With LAK on r2SCAN geometries, we obtain for a Ga atom (bonded to 4 O; 3.27 Å from the defect) at an O vacancy holding one H (charge -1; as H on metal; the missing O was bonded to 3 In and 1 Ga; nearest metals Ga at 1.9 Å, In at 2.6 Å, In at 2.7 Å, In at 3.1 Å and Ga at 3.2 Å) in low-density amorphous structure of InGaZnO4 at 5.53 grams per cubic centimetre (remark: such values missed their lab check; a learned potential made the glass; metals trap two of the electrons, and in HSE06 such forms are almost never as stable as charge +1; includes a lasting rearrangement of the glass) a quadrupole interaction constant C_Q of the ⁷¹Ga nucleus of -14.1 MHz.